Simulation summary

RPBE//rev-vdW-DF2 gives an adlayer of Al(CH3) on Al-terminated Ni2Al3(10-11) (1.21 nm² cell) (remark: not checked against measurements) an integral formation energy per adsorbate at 10.8 nm⁻², Al(s)/CH4(g)/H2(g) references of 1.00 eV.

r²SCAN+rVV10//rev-vdW-DF2 gives HCOO/Ir(100) (in-plane cell area 1.19 nm²) (remark: a forced packing, past saturation) an integral formation energy per adsorbate at 10.9 nm⁻² coverage, vs. H2O(g), CH4(g) and H2(g) of 2.26 eV.